Task: estimate the optB88-vdW//rev-vdW-DF2 result for bond cleavage in HCOOH* yielding HCOO* and H* on the (111) facet of Ir after preadsorption of 1.9 C5H4Et per nm² (cell cross-section 1.61 nm^2) (remark: not checked against measurements).
Answer: energy of reaction with all species adsorbed separately -0.50 eV

Task: estimate the r²SCAN+rVV10//rev-vdW-DF2 result for CH$_3$C(O)CHC(CH$_2$)O* + O* -> CH$_2$C(O)CHC(CH$_2$)O* + OH* on Rh (100) (remark: not checked against measurements).
Answer: energy of reaction with all species adsorbed separately -0.54 eV

Q: What does RPBE//rev-vdW-DF2 give for HCOOH(ads) → HCOO(ads) + H(ads) on Ru(0001) at a CH$_2$CHCH$_2$ precoverage of 2.9 nm⁻² (cell cross-section 1.02 nm^2) (remark: not checked against measurements)?
A: The energy of reaction with all species adsorbed separately is -0.96 eV.